Compound, Space group, Case, Method, Remark, Result, experimental value
α-Si3N4, P31c, P(i) defect, DD-RSH-CAM, a lower state may be missing; a charge may not be stable; an unsure finite-size correction; the carriers may be the host's own; this method missed its lab check, transition level above valence band (-3/-5) 7.13 eV; transition level below conduction band (-3/-5) 0.12 eV, -
Sb_W in free-standing monolayer 2H-WS2, -, -, HSE06 hybrid DFT, such values missed their lab check, transition level above valence band (-1/-2) 2.73 eV; transition level below conduction band (-1/-2) -0.37 eV; transition level relative to the vacuum level (-1/-2) -3.38 eV, -
Ga_W in free-standing monolayer 2H-WSe2, -, -, HSE06 hybrid DFT, such values missed their lab check, transition level above valence band (0/-1) 1.16 eV; transition level below conduction band (0/-1) 0.92 eV; transition level relative to the vacuum level (0/-1) -4.31 eV, -
rutile TiO2, P42/mnm, "Ag on Ti's site, net spin 0 μB at charge +1 and 1 μB at charge 0", HISS, the same atoms are lower as another defect; depends on the cell's size; this method missed its lab check, transition level above valence band (+1/0) 0.95 eV; transition level below conduction band (+1/0) 3.20 eV, -
N_O in amorphous In-Ga-Zn-O (In:Ga:Zn = 2:1:3), -, at the oxygen site bound to zinc at 1.88 and 1.92 Å and to indium at 2.04 Å before defect formation, r2SCAN meta-GGA, "a learned potential made the glass; not checked against measurements, and a related check on crystals missed; one site in one model; includes a lasting rearrangement of the glass", transition level above valence band (+1/-1) 1.39 eV, -
free-standing Janus WSSe ML (2H) containing W at one Se site, -, -, rev-vdW-DF2, such values missed their lab check, transition level above valence band (+2/+1) -0.50 eV; transition level below conduction band (+2/+1) 2.24 eV; transition level relative to the vacuum level (+2/+1) -6.14 eV; transition level above valence band (+1/0) 0.59 eV; transition level below conduction band (+1/0) 1.15 eV; transition level relative to the vacuum level (+1/0) -5.05 eV, -
orthorhombic ordered Hf0.5Zr0.5O2, Cmmm, Al(Hf) defect, DD-RSH-CAM, this method missed its lab check, transition level above valence band (+3/+2) 1.15 eV; transition level below conduction band (+3/+2) 5.30 eV; transition level above valence band (0/-1) 1.63 eV; transition level below conduction band (0/-1) 4.82 eV, -
wurtzite CdSe, -, Mo(Cd) defect, DD-RSH-CAM, "spin-orbit coupling matters here, and is left out; less sure for a partly filled d or f shell", transition level above valence band (+2/+1) 0.98 eV; transition level below conduction band (+2/+1) 1.13 eV; transition level above valence band (+1/0) 1.63 eV; transition level below conduction band (+1/0) 0.47 eV, -
Te on Se's site in free-standing monolayer GaSe, -, -, HSE06 hybrid DFT, the defect holds the carrier little better than the perfect sheet does; such values missed their lab check, transition level above valence band (+1/0) -0.27 eV; transition level below conduction band (+1/0) 3.12 eV; transition level relative to the vacuum level (+1/0) -6.58 eV, -
wurtzite CdS, P63mc, Ru on Cd's site, r2SCAN+rVV10 with HSE06 band edges, less sure for a partly filled d or f shell; a charge may not be stable, transition level above valence band (0/-1) 2.21 eV; transition level below conduction band (0/-1) 0.02 eV, -
Nb on Mo's site beside O on S's site in free-standing monolayer 2H-MoS2, -, -, rev-vdW-DF2, such values missed their lab check, transition level above valence band (+1/0) -0.25 eV; transition level below conduction band (+1/0) 1.98 eV; transition level relative to the vacuum level (+1/0) -6.42 eV; transition level above valence band (0/-1) 0.59 eV; transition level below conduction band (0/-1) 1.14 eV; transition level relative to the vacuum level (0/-1) -5.57 eV, -
N_O in amorphous In-Ga-Zn-O (In:Ga:Zn = 2:1:2), -, "O site, original bond lengths 1.96 Å (Zn) and 2.10, 2.18, 2.33 Å (In)", r2SCAN meta-GGA, "a learned potential made the glass; not checked against measurements, and a related check on crystals missed; one site in one model; may include the glass's own relaxation; includes a lasting rearrangement of the glass", transition level above valence band (+1/-1) 1.15 eV, -
interstitial oxygen in amorphous indium gallium oxide (In:Ga = 2:1), -, "site with a peroxo group for q = 0, binding Ga (1.88 Å) and In (2.39 Å) through one O, Ga (1.90 Å) and In (2.23 Å) through the other", HSE06 (relaxed in HSE06), "a learned potential made the glass; not checked against measurements, and a related check on crystals missed; one site in one model", transition level above valence band (0/-2) 1.42 eV, -
α-quartz SiO2, P3221, "Cd(Si) defect, M_tot = 4 μ_B at q = +2, M_tot = 3 μ_B at q = +1, metastable state at q = +1", DD-r2SCAN, the same atoms are lower as another defect; the spin is unsure, transition level above valence band (+2/+1) 1.89 eV; transition level below conduction band (+2/+1) 8.69 eV, -
bixbyite In2O3, -, "Hf(In) defect, Wyckoff position 24d, coordinated by 6 O at an average distance of 2.19 Å", DD-RSH-CAM + a hydrogenic model with r2SCAN's band mass, "spin-orbit coupling matters here, and is left out; less sure for a partly filled d or f shell; the host's gap may be too wide; this method missed its lab check", transition level above valence band (+1/0) 3.65 eV; transition level below conduction band (+1/0) 0.03 eV, -
tetragonal Zn2SnO4 (zinc tin oxide), P4122, "La(Zn) defect, Wyckoff position 4c, coordinated by 4 O at an average distance of 1.99 Å", HSE06 + a hydrogenic model with r2SCAN's band mass, less sure for a partly filled d or f shell; the host's gap may be too narrow; this method missed its lab check, transition level above valence band (+1/0) 3.30 eV; transition level below conduction band (+1/0) 0.03 eV, -
InGaZnO4, P2/m, "Hf on In's site next to interstitial O, with its cations ordered, in its lowest form at each charge", HSE06 hybrid DFT, its two charges lie on unlike sites or axes; not checked against measurements, transition level above valence band (+1/-1) 2.51 eV; pressure coefficient of the transition level's height above the valence band (+1/-1) -23 meV/GPa; pressure coefficient of the transition level's depth below the conduction band (+1/-1) 46 meV/GPa, -
an adatom of Li on free-standing monolayer 2H-MoTe2, -, -, dielectric-dependent range-separated hybrid r2SCAN, the defect holds the carrier little better than the perfect sheet does; such values missed their lab check, transition level above valence band (0/-1) 1.87 eV; transition level below conduction band (0/-1) 0.04 eV; transition level relative to the vacuum level (0/-1) -3.53 eV, -
baddeleyite-type HfO2, -, "N(i)–N(i) complex, global-minimum configuration found for each charge state", r2SCAN meta-GGA, not checked against measurements, transition level above valence band (+4/+2) 0.16 eV; pressure coefficient of the transition level's height above the valence band (+4/+2) 12 meV/GPa; pressure coefficient of the transition level's depth below the conduction band (+4/+2) -7 meV/GPa, -
HfSiO4, I41/amd, Ta on Hf's site, DD-RSH-CAM, "spin-orbit coupling matters here, and is left out; less sure for a partly filled d or f shell; this method missed its lab check", transition level above valence band (+1/0) 5.62 eV; transition level below conduction band (+1/0) 3.24 eV; transition level above valence band (0/-1) 7.36 eV; transition level below conduction band (0/-1) 1.50 eV, -
cubic Dy2O3 (dysprosium oxide), Ia-3, W(i) defect, DD-RSH-CAM, "a lower state may be missing; spin-orbit coupling matters here, and is left out; less sure for a partly filled d or f shell; a charge may not be stable; the host's gap may be too wide; this method missed its lab check", transition level above valence band (+5/+4) 2.52 eV; transition level below conduction band (+5/+4) 4.22 eV; transition level above valence band (+4/+3) 2.71 eV; transition level below conduction band (+4/+3) 4.03 eV, -
rhombohedral Sb2Te3, R-3m, Hf(Sb) defect, r2SCAN+rVV10 with HSE06 band edges + a hydrogenic model with r2SCAN's band mass, "an unsure finite-size correction; spin-orbit coupling matters here, and is left out; less sure for a partly filled d or f shell; this method missed its lab check", transition level above valence band (+1/0) 0.43 eV; transition level below conduction band (+1/0) 0.00 eV, -
excess Sb atom in non-crystalline Si2N2O, -, mean of per-cell minimum-energy sites, r2SCAN+rVV10 on r2SCAN geometries, not checked against measurements; a learned potential made the glass; the guest binds to a flaw of the glass in some cells; inside a band, transition level above valence band (+3/+2) -0.07 eV, -
diamond cubic Si, Fd-3m, interstitial Fe, DD-RSH-CAM, a lower state may be missing; a less sure level; may be too deep; less sure for a partly filled d or f shell; this method missed its lab check, transition level above valence band (+1/0) 0.99 eV; transition level below conduction band (+1/0) 0.09 eV, "Si (Fd-3m): defect level above the valence band = 0.4 eV (single crystal, for Fe, interstitial, donor), defect level below the conduction band = 0.8 eV (for Fe, donor (+/0), interstitial)"